First-principles data

DFT (r2SCAN) gives a (1 1 0)-oriented Sr2AuBi surface (Fm-3m) (t_film = 13.9 Å) an ionization potential of 3.22 eV.
OFR2 gives a substitutional sulfur impurity at the nitrogen site (S_N) in Hf4ZnSnN2 (P-6m2) (1 of 8 replaced) an electronic DOS in a window of about ±0.4 eV centered on the Fermi energy of 0.378 states/eV per atom.